Calculated properties

When the band of the Si-O stretch of O bonded to Hf and Si (mixed with the Hf-O stretch of O bonded to Hf and Si; one mode per cell) at the reacting site before the step O-HfCl3* + Me2NNH2 → O-HfCl2(NHNMe2)* + HCl (earlier: HfCl4 binds at O-H and loses Cl as HCl) on α-cristobalite SiO2(101) with a single-silanol density of 4.9 nm⁻² (1.6 nm² surface cell) is calculated with rev-vdW-DF2 (remark: such values missed their lab check in r2SCAN+rVV10), the ω_harm is 999 cm⁻¹.